DFT results

- sodium cadmium phosphide NaCdP (F-43m): MACE-MPA-0 (machine-learned potential) (remark: without LO-TO splitting) highest optical phonon frequency at Γ 244 cm⁻¹
- hafnium zirconium niobium nitride Hf2ZrNbN4 (Pmmm): PBEsol (remark: without LO-TO splitting) highest optical phonon frequency at Γ 550 cm⁻¹
- cesium yttrium indium bromide CsYIn2Br6 (R3): r²SCAN (remark: without LO-TO splitting) highest optical phonon frequency at Γ 177 cm⁻¹
- copper aluminum telluride CuAlTe2 (P-4m2): PBEsol (remark: without LO-TO splitting) highest optical phonon frequency at Γ 344 cm⁻¹